DFT results

Q: What does DFT (r2SCAN) give for a Ga atom (bonded to 4 O; 3.01 Å from the defect) at interstitial H (charge -1; as H on metal; nearest metals In at 1.8 Å, In at 2.8 Å, Ga at 3.0 Å, Zn at 3.2 Å and In at 3.3 Å) in a-InGaZnO₄ (low density, 5.24 g/cc) (remark: not checked against measurements; a learned potential made the glass; usually not the lowest form at this charge; includes a lasting rearrangement of the glass; without the cell's charged background, about 0.2 eV higher per unit of positive charge; with the core hole its sign may differ)?
A: The initial-state Ga 1s binding energy relative to the average for gallium in the defect-free film is -0.01 eV and the Ga 1s BE shift (initial state only, same atom, defective minus pristine) is -0.01 eV.